Calculated properties

We ran r²SCAN+rVV10 on triclinic C$_{14}$H$_{21}$NO$_3$Si in P$\bar{1}$ and found that its effective mass of electrons is 11.00 m_e.
When rhombohedral intermetallic CaGd$_2$Cu$_2$Al$_7$ in R$\bar{3}$m is calculated with r²SCAN, the number of 5d electrons per gadolinium atom in filled states is 2.4, the occupied Gd 5d band centre relative to E$_F$ is -1.87 eV, the number of 4f electrons per gadolinium atom in filled states is 7.0, the occupied Gd 4f band centre relative to E$_F$ is -5.04 eV, the number of 3d electrons per copper atom in filled states is 9.7 and the occupied Cu 3d band centre relative to E$_F$ is -3.59 eV.
When orthorhombic intermetallic Ba$_2$NiRhBi$_4$ in Amm2 is calculated with r²SCAN+rVV10, the ρλ along the worst axis is 47.5 ×10⁻¹⁶ Ω m².
When V2FeB2 in P4/mbm is calculated with r²SCAN, the mean ε2 over 800–2500 nm (interband only, no Drude term) is 42.
We ran r²SCAN+rVV10 on monoclinic KSbPo$_2$ in C2/c and found that its cell volume per atom is 40.7 A^3/atom.
When K2ZrSi3O9·H2O in P212121 is calculated with r²SCAN, the K$_0$ is 47 GPa.
When monoclinic GeAsSe in C2/m is calculated with r²SCAN+rVV10, the electric field gradient (EFG) V$_{zz}$ at germanium nuclei is 4.29 ×10²¹ V/m², the asymmetry parameter η of the Ge EFG tensor is 0.70, the absolute value of the nuclear quadrupole coupling constant of germanium is 20.3 MHz, the position of the highest-frequency peak in the germanium NQR spectrum is 3.25 MHz, the electric field gradient (EFG) V$_{zz}$ at arsenic nuclei is -11.7 ×10²¹ V/m² and the asymmetry parameter η of the As EFG tensor is 0.46.
When rhombohedral Cm$_6$ZrO$_{12}$ in R$\bar{3}$ is calculated with r²SCAN, the Cm 6d partial density of states at the Fermi level per eV per Cm atom is 0.022, the Cm 5f partial density of states at the Fermi level per eV per Cm atom is 0.56, the Zr 4d partial density of states at the Fermi level per eV per Zr atom is 0.020 and the O 2p partial density of states at the Fermi level per eV per O atom is 0.24.
When monoclinic Cu$_2$CdSnSe$_2$S$_2$ in C2 is calculated with HSE06, the calculated band gap is 0.86 eV.
We ran r²SCAN on cubic intermetallic TbHg in Pm$\bar{3}$m and found that its NN Tb–Hg separation is 3.21 angstrom.
When tetragonal rubidium thallium tin chloride RbTlSnCl$_4$ in I4mm is calculated with r²SCAN+rVV10, the NN Sn–Cl separation is 2.66 angstrom, the NN Tl–Cl separation is 2.87 angstrom and the NN Rb–Cl separation is 3.17 angstrom.
We ran r²SCAN on tetragonal LaUCd$_2$Sb$_2$O$_2$ in P4mm and found that its electric field gradient (EFG) V$_{zz}$ at oxygen nuclei is 0.58 ×10²¹ V/m², its asymmetry parameter η of the O EFG tensor is 0.52, its absolute value of the nuclear quadrupole coupling constant of oxygen is 0.359 MHz and its position of the highest-frequency peak in the oxygen NQR spectrum is 0.103 MHz.
We ran r²SCAN on CsRb3Hg2Sn2 in Pm and found that its NN Hg–Sn separation is 2.77 angstrom, its NN Rb–Sn separation is 3.86 angstrom, its NN Cs–Rb separation is 3.88 angstrom, its NN Rb–Hg separation is 3.88 angstrom and its Rb–Rb nearest-neighbor distance is 3.89 angstrom.
When NbW3 in Immm is calculated with r²SCAN, the modulus of elasticity in shear is 127 GPa, the elastic modulus (E) is 331 GPa, the ν is 0.30, the calculated density is 16.4 g/cm^3, the bulk modulus of elasticity is 281 GPa and the A^U is 0.12.
We ran r²SCAN on tetragonal lanthanum yttrium indium oxide LaY$_2$InO in P4/mmm (remark: metallic, and in good metals electrons carry most of the heat) and found that its electronic contribution to the thermal conductivity (WF law, PBEsol, 300 K) is 28 W/(m·K), its Pugh's ductility index (B/G) is 1.85, its speed of sound (longitudinal) is 4.62 km/s, its v$_t$ is 2.59 km/s, its Debye sound velocity v$_D$ is 2.88 km/s, its θ$_{Debye}$ is 300 K and its theoretical minimum κ$_L$ is 0.67 W/(m·K).
When monoclinic barium lanthanum tantalum oxide Ba$_2$LaTaO$_6$ in P2$_1$/c is calculated with r²SCAN shifted to the HSE06 gap, the refractive index at 589 nm for light polarized along b is 2.05, the RI at 589 nm (21° from the c axis) is 2.05 and the principal refractive index at 589 nm (14° from a) is 2.07.